DFT-PBE gives Ba₃Ti₂ZrO₉ [Cmmm, no. 65] (-2.4% biaxial strain parallel to (001)) a calculated smallest direct gap of 2.166 eV.